Calculated properties

DFT-r2SCAN gives HfAu6Al in C2/m, no. 12 a mean Hf Bader volume of 12.7 Å^3, a mean Au Bader volume of 19.7 Å^3 and a mean Al Bader volume of 8.3 Å^3.

DFT-r2SCAN gives Y2PdCu4Ga3 in P-4m2, no. 115 a mean Y Bader volume of 15.8 Å^3, a mean Pd Bader volume of 20.4 Å^3, a mean Cu Bader volume of 16.0 Å^3 and a mean Ga Bader volume of 17.4 Å^3.

DFT-r2SCAN gives NiRhBi2 in P-3m1, no. 164 a mean Ni Bader volume of 13.7 Å^3, a mean Rh Bader volume of 19.0 Å^3 and a mean Bi Bader volume of 24.0 Å^3.

DFT-r2SCAN gives SrPd9Ge3 in C2/m, no. 12 a mean Sr Bader volume of 16.7 Å^3, a mean Pd Bader volume of 17.3 Å^3 and a mean Ge Bader volume of 13.6 Å^3.

DFT-r2SCAN gives SrGa2O4 in P2_1, no. 4 a mean Sr Bader volume of 17.6 Å^3, a mean Ga Bader volume of 9.0 Å^3 and a mean O Bader volume of 16.4 Å^3.

DFT-r2SCAN predicts that K2PtNpO6 in I4/mmm has a mean K Bader volume of 19.6 Å^3, a mean Pt Bader volume of 17.9 Å^3, a mean Np Bader volume of 13.5 Å^3 and a mean O Bader volume of 14.9 Å^3.

DFT-r2SCAN predicts that ZnTiSb(PO4)3 in R3c has a mean Zn Bader volume of 9.8 Å^3, a mean Ti Bader volume of 7.3 Å^3, a mean Sb Bader volume of 16.0 Å^3, a mean P Bader volume of 2.9 Å^3 and a mean O Bader volume of 14.6 Å^3.

DFT-r2SCAN predicts that NbRh2Pt6 in P4_2/mnm, no. 136 has a mean Nb Bader volume of 11.1 Å^3, a mean Rh Bader volume of 13.9 Å^3 and a mean Pt Bader volume of 16.1 Å^3.